Simulation summary

SnNbF7 (P21/m)
functional: r²SCAN
density: 4.61 g/cm³
E$_{hull}$ (compound itself excluded from the hull): -25 meV/atom
cohesive energy (E$_{coh}$): 4.81 eV/atom

CsCeCuS3 (Cmcm)
functional: r2SCAN+rVV10
density: 4.55 g/cm³
E$_{hull}$ (compound itself excluded from the hull): -89 meV/atom
cohesive energy (E$_{coh}$): 4.71 eV/atom

EuRuRhP2 (I-4m2)
functional: r²SCAN
density: 7.83 g/cm³
E$_{hull}$ (compound itself excluded from the hull): 13 meV/atom
cohesive energy (E$_{coh}$): 5.25 eV/atom
DOS(E$_F$): 0.46 per eV per atom

hematite (iron(III) oxide)
functional: r2SCAN+U
density: 5.23 g/cm³
observed: density = 5.26 g/cm³ (hematite, from specific gravity)